Computed values

P$_{2}$WO$_{8}$ [C2/m], Si substitutional on P (SiP) (site 2 of 2), site fraction 1/8 by r2SCAN+rVV10 => substitutional energy 0.33 eV
TaPt$_{9}$Cu$_{2}$ [P4/mmm], Mo substitutional on Ta (MoTa), site fraction 1/4 by r²SCAN => substitutional energy 2.04 eV
tungsten mononitride (WN) [Pm-3m], C substitutional on N (CN), site fraction 1/12 by GGA-PBEsol => substitutional energy 2.41 eV
Au3In4Sb2 [P3m1], Zn substituting for Au (next to 7 In and 1 Sb), 1 in 12 by LDA (remark: doubtful: it includes the strain energy of another functional's geometry) => substitutional energy 0.83 eV
K3SeO4F [I4/mcm], Cl substituting for F, 1 in 4 by r2SCAN+D3(BJ) (remark: doubtful: the cell isn't fully relaxed) => substitutional energy 1.73 eV
V$_{5}$Se$_{4}$ [I4/m], Pb substitutional on vanadium ($\mathrm{Pb_{V}}$) (7-fold site), site fraction 1/15 by PET-MAD-S 1.6 (machine-learned potential) => substitutional energy 3.02 eV
Pt$_{3}$Pd$_{5}$ [R-3m], Ni substitutional on Pd (NiPd) (site 3 of 3), site fraction 1/20 by HSE (remark: doubtful: it includes the strain energy of another functional's geometry) => substitutional energy -2.62 eV
KCuZrSe$_{3}$ [Cmcm], Bi substitutional on Se (BiSe) (3-fold site), site fraction 1/18 by r²SCAN => substitutional energy 3.02 eV
MnP-type platinum monosilicide, Cu substitutional on Pt (CuPt), site fraction 1/16 by r2SCAN+SOC (remark: doubtful: it includes the strain energy of another functional's geometry) => substitutional energy 1.54 eV
rock-salt stannous telluride, Zr substitutional on Sn (ZrSn), site fraction 1/16 by SevenNet-l3i5 (machine-learned potential) => substitutional energy -0.72 eV
calcium hafnium oxide (CaHfO$_{3}$) [Cmcm], Na substitutional on Ca (NaCa) (4-fold site), site fraction 1/8 by SevenNet-0 (machine-learned potential) => substitutional energy 3.45 eV
spinel nickel orthogermanate, Cr substitutional on Ni (CrNi), site fraction 1/8 by r2SCAN+rVV10 (remark: doubtful: it includes the strain energy of another functional's geometry) => substitutional energy -0.94 eV
Zn2Al7 [P-31m], Cd substituting for Zn, 1 in 6 by HSE => substitutional energy 0.41 eV
CrPd$_{3}$Au$_{2}$ [P2/m], Ti substitutional on Cr (TiCr), site fraction 1/4 by r²SCAN (remark: doubtful: it includes the strain energy of another functional's geometry) => substitutional energy -1.99 eV
SnAl$_{4}$O$_{7}$ [Pmn2$_{1}$], S substitutional on O (SO) (site 4 of 4), site fraction 1/28 by GGA-PBEsol => substitutional energy 3.96 eV
CdHg$_{6}$Te$_{7}$ [Cm], As substitutional on Te (AsTe) (site 6 of 7), site fraction 1/21 by r2SCAN-L (remark: doubtful: it includes the strain energy of another functional's geometry) => substitutional energy 0.98 eV